{"compound": "rhombohedral CdMgSSe", "space_group": "R3m, #160", "system": "+1.5% biaxial strain in (0001), no Poisson relaxation", "method": "GGA-PBEsol", "calculated band gap [eV]": 1.11}
{"compound": "MoGeC2", "space_group": "P3m1", "system": "on the lattice of MoSiC2", "method": "HSE06 hybrid DFT", "calculated band gap [eV]": 0.00}
{"compound": "rhombohedral VSe₂", "space_group": "R3m, #160", "method": "r2SCAN meta-GGA", "calculated band gap [eV]": 0.22}
{"compound": "tetragonal Ga₅P₄Sb", "space_group": "I4̄m2, #119", "method": "HSE06 hybrid DFT", "calculated band gap [eV]": 1.47}
{"compound": "tetragonal Fe₂GeS₄", "space_group": "I4̄2m, #121", "method": "PBEsol+DMFT", "calculated band gap [eV]": 0.00, "measured": "Fe2GeS4 (Pnma): band gap = 1.36 eV (direct)"}
{"compound": "Ba2SrCaSe4", "space_group": "Cmmm", "method": "GW (G0W0 from HSE06)", "calculated band gap [eV]": 3.49}
{"compound": "Heusler TiRu₂Al", "space_group": "Fm3̄m, #225", "method": "HSEsol+SOC", "calculated band gap [eV]": 0.00}
{"compound": "rhombohedral In₂GaAl₂N₅", "space_group": "R3m, #160", "method": "HSE06 hybrid DFT", "calculated band gap [eV]": 1.84}
{"compound": "MgZn2S2Se", "space_group": "P3m1", "system": "on the lattice of CdZn2S2Se", "method": "HSEsol", "calculated band gap [eV]": 2.53}
{"compound": "rhombohedral Ca₂NF", "space_group": "R3̄m, #166", "method": "r2SCAN meta-GGA", "calculated band gap [eV]": 2.47}
{"compound": "Hf2N2Se", "space_group": "Immm", "method": "DFT-LDA", "calculated band gap [eV]": 1.76}
{"compound": "rhombohedral ScInS₂", "space_group": "R3m, #160", "method": "HSE06 hybrid DFT", "calculated band gap [eV]": 0.65}
{"compound": "monoclinic Al₄NP₂As", "space_group": "Cm, #8", "system": "keeping the Ga₄NP₂As lattice", "method": "TPSSh", "calculated band gap [eV]": 0.92}
{"compound": "tetragonal Ga₅P₂AsSb₂", "space_group": "I4̄m2, #119", "method": "r2SCAN meta-GGA", "calculated band gap [eV]": 0.69}
{"compound": "monoclinic LaAlSeS", "space_group": "Pm, #6", "method": "LC-ωPBE+SOC", "calculated band gap [eV]": 4.82}
{"compound": "orthorhombic SnCdS₂", "space_group": "Pmmm, #47", "method": "rev-vdW-DF2", "calculated band gap [eV]": 0.00}